We ran GFN1-xTB (tight binding) on zinc blende Si<sub>0.5</sub>Sn<sub>0.5</sub> (pressure: 2 GPa) and found that its enthalpy relative to the I-4m2 phase is 382.7 meV per atom. When zinc blende Sn<sub>0.5</sub>Ge<sub>0.5</sub> (pressure: 4 GPa) is calculated with PET-OMat-S (machine-learned potential), the enthalpy relative to the I-4m2 phase is 15.56 meV per atom.